First-principles data

formula, space group, functional, centroid of the Er-projected phonon DOS [cm⁻¹], centroid of the Mo-projected phonon DOS [cm⁻¹], centroid of the O-projected phonon DOS [cm⁻¹], centroid of the F-projected phonon DOS [cm⁻¹]
ErMoO4F, "P2_1/c, #14", DFT (r2SCAN), 133, 300, 452, 292